Computed values

MnAlF7 (space group Imma) | r2SCAN meta-GGA | first-stage gravimetric F2 release capacity: 8.8 %
PbAlF7 (space group No. 4) | r2SCAN meta-GGA | first-stage gravimetric F2 release capacity: 5.2 %